DFT results

* a-In–Ga–Zn–O with cation ratio In:Ga:Zn = 1:4:1, In atom (bonded to 5 O; 3.83 Å from the defect) at an O vacancy holding one H (charge -1; as H on metal; the missing O was bonded to 3 Ga; nearest metals Ga at 1.7 Å, Ga at 1.7 Å, Ga at 1.7 Å, Ga at 3.5 Å and Ga at 3.7 Å): DFT-r2SCAN (remark: not checked against measurements; a learned potential made the glass; metals trap two of the electrons, and in HSE06 such forms are almost never as stable as charge +1; without the cell's charged background, about 0.2 eV higher per unit of positive charge; with the core hole its sign may differ) initial-state indium 1s core-electron binding energy minus its mean value in the film without defects -0.33 eV, initial-state ΔBE(In 1s) vs. the same atom without the defect 0.00 eV
* amorphous ternary oxide containing indium and zinc in a mole ratio of 1 to 3, O atom (bonded to 4 Zn; 3.55 Å from the defect) at an O vacancy (charge +2; the missing O was bonded to 1 In and 3 Zn; nearest metals Zn at 2.3 Å, Zn at 2.3 Å, Zn at 2.5 Å, In at 2.5 Å and Zn at 3.1 Å): HSE06 on r2SCAN geometries (remark: such values missed their lab check; a learned potential made the glass; includes a lasting rearrangement of the glass; the sign means little, as η is near 1) ¹⁷O QCC (C_Q) -2.22 MHz
* amorphous ternary oxide containing gallium and zinc in a mole ratio of 5 to 1, O vacancy with one H 2.2 Å away (charge 0; as H on metal; the missing O was bonded to 2 Ga and 1 Zn; the metals nearest to the vacant site are Ga at 1.8 Å, Ga at 2.0 Å, Zn at 2.4 Å, Ga at 3.1 Å and Ga at 3.1 Å): HSE06 on r2SCAN geometries (remark: not checked against measurements; a learned potential made the glass; this form is never the stable one in HSE06) standard deviation of the complete electron paramagnetic resonance line shape from hyperfine coupling to indium, gallium and hydrogen nuclei 44.5 mT, root-mean-square width of the entire electron spin resonance spectrum arising from indium, gallium and hydrogen hyperfine interactions (neglecting the nucleus that broadens it most) 21.4 mT, unpaired-spin participation ratio relative to the cell size (about 170 atoms) 0.042
* amorphous Ga2O3, nearest metal to an H on metal at an O vacancy holding two H (charge 0): LAK on r2SCAN geometries (remark: such values missed their lab check; a learned potential made the glass) absolute ⁷¹Ga C_Q (mean of 16 sites where that metal is Ga) 21.8 MHz, ⁷¹Ga nuclear quadrupole coupling constant C_Q (smallest absolute value, 16 sites with Ga in that position) 4.7 MHz, largest magnitude of the ⁷¹Ga quadrupole coupling constant C_Q over 16 sites where the metal is Ga 40.6 MHz, SD (1σ) of absolute ⁷¹Ga C_Q values (16 Ga sites) 10.4 MHz, ⁷¹Ga mean absolute C_Q over 7 sites bonded to 3 O and 1 H 22.0 MHz, ⁷¹Ga mean absolute C_Q over 7 sites bonded to 4 O and 1 H 23.8 MHz
* Pb substitutional at the Ga site of freestanding single-layer GaSe: r2SCAN+rVV10 (remark: not checked against measurements) formation energy in the neutral charge state with fcc Pb and solid Ga as references 1.91 eV
* gas-phase dissociative electron attachment e⁻ + Cu(acac)(NMe3) → Cu(acac)⁻ + NMe3, acac: acetylacetonato: B2GP-PLYP-D3(BJ)//ωB97X-D3(BJ) (remark: not checked against measurements) 0 K thermochemical limit for the reaction 1.12 eV
* bare (100)-oriented copper surface, ordered monolayer of the phosphonic acid C12H24F3O3P (R-PO(OH)2 → RPO3H* + ½ H2, R = 12,12,12-trifluorododecyl), packing density 4.51 molecules/nm², 2 per supercell: BEEF-vdW on rev-vdW-DF2 geometries (remark: this kind of calculation missed its lab check; such changes were mostly too negative) work function change upon coating 0.87 eV
* a single Zr adatom at a close-packed step of Mo(110): transition-state theory on RPBE with r2SCAN+rVV10's prefactor (remark: the same calculation in r2SCAN+rVV10 missed its lab check on barriers; the prefactor is assumed, and may be tenfold off) exchange rate per path for step descent at 25 °C 0.0029 s⁻¹, exchange rate per path for step descent at 100 °C 2.7 s⁻¹, exchange rate per path for step descent at 250 °C 6500 s⁻¹, exchange rate per path for step descent at 400 °C 490000 s⁻¹